Computed values

With DFT-HSE06, we obtain for Ba2 C3 [#58] a volume of 23.2 Å^3/atom.
Calculations on ordered Cd0.2Zn0.8O [#139] (+2% biaxial strain parallel to (001)) with mBJ yield a computed smallest direct gap of 3.405 eV.